Computed values

La-Co-Ir compound La$_{2}$Co$_{3}$Ir (R$\bar{3}$m) by PBEsol+SOC (remark: doubtful: it includes the strain energy of another functional's geometry) -> ΔE$_{mix}$ vs. Fd$\bar{3}$m LaIr$_{2}$ and Fd$\bar{3}$m LaCo$_{2}$ -42.08 meV/atom